Simulation summary

## Y2NiF8 (C2/m)
r2SCAN+rVV10 results
largest spin moment on one atom: 1.752 μB

## CrSn4Se8 (R-3m)
HSE12s results
largest spin moment on one atom: 3.267 μB

## Sr4RuFe3O12 (P4/mmm), neutral vacant Fe site (site 1 of 3), supercell of 40 atoms
HSE06 hybrid DFT results
largest spin moment on one atom: 3.324 μB

## RbK2TiCl6 (R-3)
r2SCAN meta-GGA results
largest spin moment on one atom: 0.876 μB
energy of mixing from K3TiCl6 and Rb3TiCl6 in the R-3 structure: 9.680 meV/atom

## Cs2IrBr5 (P4/mmm)
HSE06 hybrid DFT results
largest spin moment on one atom: 0.003 μB

## Tl2MnCl6 (Fm-3m)
r2SCAN meta-GGA results
largest spin moment on one atom: 2.974 μB

## Ta2O5 (Pmmn), substitutional Cr on the Ta site, doped with 12.5% chromium
DFT (PBEsol) results
remark: doubtful: differences from other cells or methods may come from unequal k-meshes, smearings or other settings
largest spin moment on one atom: 0.821 μB

## CaCrF6 (R-3)
r2SCAN meta-GGA results
largest spin moment on one atom: 1.724 μB

## CrTe2I (C2/m)
DFT-LDA results
largest spin moment on one atom: 3.483 μB

## (001) Ba2CuP2O8 surface (C2/m), film thickness 19.8 Å
r2SCAN meta-GGA results
remark: not the ground state
largest spin moment on one atom: 0.699 μB

## H6AsNO4 (I-42d), substitutional C on the N site, 1 of 4 replaced
DFT (PBEsol) results
remark: doubtful: the cell's symmetry or starting geometry may have kept it from a lower structure
largest spin moment on one atom: 0.187 μB

## RbCrSe2 (R-3m), (11-20) surface, 5.7 Å film
DFT (PBEsol) results
largest spin moment on one atom: 3.022 μB